Simulation summary

Zr₂N₂O(010) (space group No. 12), 8.5 Å thick; hybrid DFT (HSE06); electron affinity 2.65 eV
ZrHfSSe₃ (space group No. 8), sheet, 2 monolayers; rVV10; electron affinity 5.26 eV